Crystal	Symmetry	Theory	DOS near E_F (about ±0.4 eV) [states/eV per atom]
Al2C2Mo3Nb	P3m1	DFT-r2SCAN	0.481